## CuZnSb (Cmcm)
HSE06 results
remark: doubtful: it includes the strain energy of another functional's geometry
formation enthalpy: 0.01 eV atom⁻¹

## Hf2S4Br3Cl (#1)
rVV10 results
atomic volume: 25.6 Å^3/atom

## Lu3LaS4F4 (#44)
r²SCAN+D4 results
remark: doubtful: it includes the strain energy of another functional's geometry
formation enthalpy: -3.27 eV atom⁻¹

## Ca2SrF6 (#162)
LDA results
atomic volume: 15.7 Å^3/atom

## ThCaRb2Se4 (#10)
r2SCAN results
calculated lowest direct bandgap: 2.445 eV

## SrYAgTe3 (Cmcm), on the lattice of BaYAgTe3
HSE12s+SOC results
calculated E_gap: 1.27 eV

## In2Zn (#140)
PET-OMat-S (machine-learned potential) results
single-crystal elastic constant C11: 43.74 GPa
single-crystal elastic constant C12: 29.52 GPa
single-crystal elastic constant C13: 35.16 GPa
single-crystal elastic constant C33: 61.29 GPa
single-crystal elastic constant C44: 4.62 GPa

## WC-type hafnium monosulfide (#187), +1.2% equibiaxial strain in (11-20)
PBEsol results
atomic volume: 16.9 Å^3/atom

## Cu2MgSiTe3Se (#8)
r2SCAN results
formation enthalpy: -0.40 eV atom⁻¹

## NaAlI4 (I-4)
PET-OMAD-S+D3(BJ) (machine-learned potential) results
remark: without LO-TO splitting
highest optical phonon frequency at Γ: 337 cm^-1

## MnCoIrSn (Pmmm)
MS-B86bl results
remark: doubtful: it relaxed to a cell whose proportions differ from the given one's by over 8%
formation enthalpy: -0.20 eV atom⁻¹

## Zn4Hg2S5Se (#160), +1% equibiaxial strain in (0001)
HSE06 results
cell parameter a: 4.016 Å
lattice constant c: 58.49 Å
calculated density: 5.501 g cm⁻³
mean nearest-neighbour distance: 2.390 Å
shortest Se nearest-neighbour distance: 2.463 Å
longest center-to-vertex distance in the Se coordination polyhedron: 2.636 Å

## SrYGa2 (Amm2)
PBEsol results
formation enthalpy: -0.48 eV atom⁻¹

## ZrHf3 (#25)
LDA results
DOS near EF (about ±0.2 eV): 0.926 states/eV per atom
mean magnitude of the group velocity on the Fermi surface: 3.097 10⁵ m/s

## Sc2Y4C3 (#12)
HSE06 results
θD^el: 364.7 K

## Mg3MnSe4 (#111)
MACE-MPA-0 (machine-learned potential) results
incompressibility: 47 GPa